Simulation summary

Calculations on a pair of neutral Cs and Bi atoms in vacuum (lowest-energy state found, with respect to the isolated atoms) with scalar-relativistic LDA (remark: not checked against measurements) yield an E$_{int}$ at R = 0.9 Å of 621.7 eV, an E$_{int}$ at R = 1 Å of 398.7 eV and an E$_{int}$ at R = 1.1 Å of 261.3 eV.